At the HSE06 on r2SCAN geometries level, a Ga atom (bonded to 4 O; 2.94 Å from the defect) at interstitial H (charge +1; as a hydroxyl; nearest metals Zn at 2.3 Å, In at 2.6 Å, Ga at 2.8 Å, Zn at 2.9 Å and Ga at 2.9 Å) in amorphous mixed oxide of indium, gallium and zinc in the atomic proportions 1:3:2 (remark: such values missed their lab check; a learned potential made the glass; includes a lasting rearrangement of the glass; the sign means little, as η is near 1) shows a NQCC C_Q for Ga-71 of 11.7 MHz. According to harmonic transition-state theory on RPBE//rev-vdW-DF2, CH₃CH(CH₃)OH(a) → CH₃CH(CH₂)OH(a) + H(a) on Ir(111) precovered with 1.9 hexafluoroacetylacetonato ligands/nm² (1.61 nm² cell, hfac: hexafluoroacetylacetonate) (remark: may be too fast, as any rise to the separated fragments isn't counted; the reactant is unbound in this method, so this means little) has a log10 of the forward rate coefficient in s⁻¹ at 200 °C of 5.8, a log10 of the forward rate coefficient in s⁻¹ at 300 °C of 7.0 and a log10 of the forward rate coefficient in s⁻¹ at 400 °C of 7.9. At the r2SCAN+rVV10 level, the reaction O-MoCl4* + H2O2 → O-MoCl3(OOH)* + HCl (co-reactant's ligand exchange; following O-H* + MoCl5 → O-MoCl4* + HCl; the grafted Mo is bonded to one O of the surface) on α-cristobalite SiO2(101) with 4.9 single silanols per nm² (1.63 nm² cell) (remark: not checked against measurements) shows an energy of adsorption before reaction, with negative values for bound states of -1.15 eV and a reaction energy ΔE, separated reactants → separated products, at the most favorable site found of -0.43 eV. According to ωB97X-D3(BJ), the product complex of the gas-phase protolysis Ni(CH2CHCH2)Cp + CH3CH2OH → Ni(CH3CH2O)Cp + CH3CHCH2 (spin multiplicity 1) has an interatomic distance R(Ni-C) for the bond cleaved during the reaction of 2.03 Å, a Ni–C Mayer BO (bond cleaved in the reaction) of 1.20, an interatomic distance R(H-O) for the bond cleaved during the reaction of 4.16 Å, a H–O Mayer BO (bond cleaved in the reaction) of 0.00, a distance between the Ni and O atoms that become bonded in the reaction of 1.83 Å and a bond order (Mayer) of the Ni–O bond formed on going from reactants to products of 0.79.